formula	system	method	Wiberg index of the bond between iridium and the ligand's endocyclic nitrogen	Wiberg index W_Ir–OH	minimum Ir–water Wiberg bond order	maximum Ir–OH₂ Wiberg bond index
[Ir(C$_3$H$_4$N$_2$)(OH)(H$_2$O)$_4$]2+ in water	octahedral, singlet, ligand bound by 1 ring N, protonated at ring N; ligand, in any protonation state: pyrazole	ωB97M-V/SMD//B3LYP-D4 with no outer waters	0.53	0.57	0.28	0.38